Simulation summary

At the r²SCAN+U+rVV10, fully quasi-harmonic level, ferric hydroxide (Fe(OH)3) [Cc] shows a mean linear thermal expansion at 300 K in the full quasi-harmonic approximation by r2SCAN+U of 20.0 10⁻⁶/K.
At the r²SCAN+U level, Ac2FeAlO6 [Fm-3m] shows a mean linear thermal expansion at 300 K in the full quasi-harmonic approximation by r2SCAN+U of 12.3 10⁻⁶/K and a share of the positive part of the expansion at 300 K that modes with a negative Grüneisen parameter cancel, by r2SCAN+U of 0.0 %.
According to r²SCAN+U, Mn3Al8O18 [R-3] has a mean linear thermal expansion at 300 K in the full quasi-harmonic approximation by r2SCAN+U of 5.7 10⁻⁶/K and a share of the positive part of the expansion at 300 K that modes with a negative Grüneisen parameter cancel, by r2SCAN+U of 0.0 %.